DFT results

## Cs$_{2}$HfO$_{3}$ (Cmcm)
HSE06 results
theoretical direct gap E$_{g}$^dir: 5.54 eV

## Ni$_{2}$Mn$_{5}$O$_{12}$ (P$\bar{1}$)
PBE results
theoretical direct gap E$_{g}$^dir: 0.74 eV

## K$_{2}$Ba$_{2}$OTe$_{2}$ (I4/mmm)
HSE06 results
theoretical direct gap E$_{g}$^dir: 2.87 eV
ρ$_{calc}$: 4.34 g/cm^3
energy above the convex hull of competing phases: 100 meV per atom

## BaLa2U2O10 (R-3m)
r²SCAN results
theoretical direct gap E$_{g}$^dir: 1.98 eV

## Li$_{2}$AgO$_{2}$ (Immm)
r²SCAN results
theoretical direct gap E$_{g}$^dir: 1.02 eV

## Na$_{3}$Li$_{3}$Al$_{2}$F$_{12}$ garnet
PBE0 results
theoretical direct gap E$_{g}$^dir: 10.35 eV
ρ$_{calc}$: 2.75 g/cm^3
energy above the convex hull of competing phases: -19 meV per atom
measured: density 2.774 g/cm³

## Sr$_{2}$CrNbO$_{6}$ (Fm$\bar{3}$m)
HSE06 results
theoretical direct gap E$_{g}$^dir: 3.64 eV
ρ$_{calc}$: 5.68 g/cm^3

## GdScF6 (Imma)
PBE results
theoretical direct gap E$_{g}$^dir: 4.60 eV

## N2IO6Br (P1)
HSE06 results
theoretical direct gap E$_{g}$^dir: 3.35 eV

## Li$_{2}$FeH$_{6}$ (Imm2)
HSE06 results
theoretical direct gap E$_{g}$^dir: 3.53 eV

## K2AlNbO5 (P-6m2)
r²SCAN results
theoretical direct gap E$_{g}$^dir: 3.20 eV

## LuAgS$_{2}$ (I4$_{1}$md)
r2SCANh results
theoretical direct gap E$_{g}$^dir: 3.26 eV
ρ$_{calc}$: 6.83 g/cm^3
energy above the convex hull of competing phases: 20 meV per atom